We ran HSE06 hybrid DFT on the Sr4BiSbO(110) surface (space group I4mm) (terminated by half a layer of Sr over Sr2BiSbO, from the bulk band edges) and found that its ionization energy is 2.6 eV.
We ran r2SCAN meta-GGA on the V4SiC2(130) surface (space group Cmcm) (terminated by Si over V) and found that its outer atoms move out from slab middle (Si) is 0.14 Å.
When interstitial H in β-Sr2SiO4 (space group P21/c) (in the growth that favours it most) is calculated with r²SCAN with HSE06 band edges, the formation energy with Fermi level at valence band top (charge +1) is -2.02 eV and the formation energy with Fermi level at valence band top (charge -1) is 6.41 eV.
We ran r2SCAN meta-GGA on a dilute Al solute in Zr-Co-Ga compound ZrCoGa (space group P-62m) (remark: it replaces Ga) and found that its heat of solution at saturation is 0.36 eV and its change of volume is 0.8 Å³ per solute atom.
We ran r2SCAN meta-GGA on the (0001) face of Ni3In2S2 (nickel indium sulfide) (space group R-3m) (terminated by In over S) and found that its work function is 4.6 eV.
When a dilute Fe solute in Mn-Al compound Mn2Al3 (space group P4_132) is calculated with r2SCAN meta-GGA (remark: it replaces Mn), the heat of solution at saturation is 0.18 eV, the change of volume is -1.6 Å³ per solute atom and the solute moment is 2.0 μB.
When the half-Heusler TiFeSb(111) surface (terminated by Sb over Fe and, on the other side, terminated by Ti over Fe) is calculated with r2SCAN meta-GGA, the mean surface energy is 1.65 J/m² and the mean tensile surface stress averaged over directions is -0.1 N/m.
When the Sb vacancy (V(Sb)) in Sb3AsSe6 (space group P2_1/m) (at (0.43, 0.25, 0.86), Wyckoff 2e, for the growth condition that minimizes the defect's E_f) is calculated with r²SCAN+rVV10 with HSE06 band edges, the formation energy with Fermi level at valence band top (charge +1) is 0.57 eV, the formation energy with Fermi level at valence band top (charge 0) is 0.43 eV, the formation energy with Fermi level at valence band top (charge -1) is 0.43 eV, the formation energy with Fermi level at valence band top (charge -2) is 0.45 eV and the formation energy with Fermi level at valence band top (charge -3) is 0.47 eV.
When the cubic K2MnF6(331) surface (terminated by half a layer of F over half a layer of KF, half a layer of Mn, half a layer of KF, 2 F, half a layer of F and KF, from the bulk band edges) is calculated with r²SCAN+U, the electron affinity is 4.8 eV.
When the (100) face of Mn-Co-Al compound MnCo2Al3 (space group P4/mmm) (terminated by half a layer of MnCo2 over 3 Al) is calculated with r2SCAN meta-GGA, the surface energy is 2.4 J/m2.
We ran r²SCAN with HSE06 band edges on the Si vacancy (V(Si)) in Na5Pr4Si4O16F (space group I-4) (remark: 4f levels left out) and found that its transition level above valence band (0/-1) is 2.61 eV, its transition level below conduction band (0/-1) is 3.63 eV, its transition level above valence band (-1/-2) is 2.78 eV, its transition level below conduction band (-1/-2) is 3.46 eV, its transition level above valence band (-2/-4) is 3.34 eV and its transition level below conduction band (-2/-4) is 2.90 eV.
We ran r²SCAN+rVV10 with HSE06 band edges on Ta on Ti's site in TiS2 (space group R-3m) and found that its transition level above valence band (+1/0) is 0.65 eV and its transition level below conduction band (+1/0) is 0.00 eV.
When the φ-AgIn2(100) surface (space group I4/mcm) (terminated by In over Ag) is calculated with r2SCAN meta-GGA, the surface energy is 0.7 J/m2.
We ran r2SCAN meta-GGA on the (11-22) face of BaInGaF6 (barium indium gallium fluoride) (space group P3m1) (terminated by F over half a layer of F and GaF, from the bulk band edges) and found that its electron affinity is 1.3 eV.
When a Nb-for-Hf substitution (Nb(Hf)) in BaHfN2 (barium hafnium nitride) (space group P4/nmm) is calculated with DD-RSH-CAM, the transition level above valence band (+1/0) is 2.24 eV and the transition level below conduction band (+1/0) is 0.37 eV.
We ran r²SCAN+U on the YCrSeO6(0001) surface (space group P-31c) (terminated by half a layer of CrSe over 3 O) and found that its outer atoms move out from slab middle (Cr) is -0.64 Å and its outer atoms move out from slab middle (Se) is -0.05 Å.